With MACE-MPA-0 (machine-learned potential), we obtain for Au2Mg2Ba in I4/mmm an energy of formation of -0.62 eV/atom.

Calculations on In2Ti6O in Fm-3m with HSE06 yield an energy of formation of -0.77 eV/atom.

Calculations on Ga2InB2Sb5 in R3m with r2SCAN yield an energy of formation of 0.21 eV/atom.

Calculations on NiCoNb in Cmcm with PBEsol yield an energy of formation of -0.24 eV/atom.

Calculations on Zn4S3Te in Pm with vdW-DF3-opt2 yield an energy of formation of -0.72 eV/atom.

With r2SCAN, we obtain for InSeS in P2_1/c an energy of formation of -0.53 eV/atom.

With PBEsol+D3(BJ), we obtain for NaLiSO4 in I-4 an energy of formation of -1.99 eV/atom.

Calculations on V3CrP4 in Pm with PET-OMat-S (machine-learned potential) yield an energy of formation of -0.75 eV/atom.

Calculations on Mg2Fr4TeSe3 in Cm with MS2 (remark: doubtful: it includes the strain energy of another functional's geometry) yield an energy of formation of -1.25 eV/atom.

Calculations on Sn4ReNb3W4 in Amm2 with HSE06 yield an energy of formation of 0.00 eV/atom.

Calculations on Ta11Cr in Cmmm with PET-OMat-S (machine-learned potential) yield an energy of formation of 0.03 eV/atom.

Calculations on C4H12F2CuN20 in P4nc with r²SCAN+D3(BJ) yield an energy of formation of -0.14 eV/atom.

With HSE06+D3(BJ), we obtain for SnZrS2Se2 in Cm an energy of formation of -1.05 eV/atom.

With PBEsol, we obtain for W3Cu in Immm an energy of formation of 0.35 eV/atom.

With r2SCAN, we obtain for YInO2 in Cccm an energy of formation of -2.15 eV/atom.

Calculations on Al4Co3Ag in P4/mmm with r2SCAN yield an energy of formation of -0.42 eV/atom.

With HSE06, we obtain for PdTi6Se2 in P-62m an energy of formation of -0.72 eV/atom.

With r²SCAN+rVV10, we obtain for Nb2S2SeTe in Pm an energy of formation of -1.02 eV/atom.

With r2SCAN, we obtain for Co3FeB2 in Fmm2 an energy of formation of -0.23 eV/atom.

Calculations on AlIrZrBe in F-43m with MACE-MPA-0 (machine-learned potential) yield an energy of formation of -0.57 eV/atom.

Calculations on Zn2Cd2SSe3 in R3m with r2SCAN yield an energy of formation of -0.77 eV/atom.

With MACE-MPA-0 (machine-learned potential), we obtain for W3CrC2N2 in P-6m2 an energy of formation of -0.10 eV/atom.

With HSE06+D3(BJ), we obtain for BrI in Cmcm (relaxed from Cmcm) (remark: doubtful: it includes the strain energy of another functional's geometry) an energy of formation of -0.35 eV/atom. In experiments on BrI (Cmc21), the formation enthalpy is -10.5 kJ/mol (298 K).

With PET-OMat-S (machine-learned potential), we obtain for ZrPd7Pt in Imm2 an energy of formation of -0.46 eV/atom.

Calculations on SnSc6GeN in F-43m with HSE06 (remark: doubtful: it includes the strain energy of another functional's geometry) yield an energy of formation of -0.85 eV/atom.

With PBEsol, we obtain for NbSbO5 in P4/nmm an energy of formation of -1.88 eV/atom.

With rev-vdW-DF2, we obtain for HfSbTe4 in C2 an energy of formation of -0.39 eV/atom.

With r2SCAN, we obtain for Al3Co2RhHf3 in P-62m an energy of formation of -0.63 eV/atom.

Calculations on SnCdZn2O4 in Imm2 with r2SCAN yield an energy of formation of -1.18 eV/atom.

With HSE06, we obtain for Pd3Ag2Cu2 in C2/m an energy of formation of -0.14 eV/atom.

With PBEsol, we obtain for Mg8S3Se4Te in P4/mmm an energy of formation of -1.25 eV/atom.

With r²SCAN+rVV10, we obtain for PtTeSe in P-3m1 an energy of formation of -0.41 eV/atom.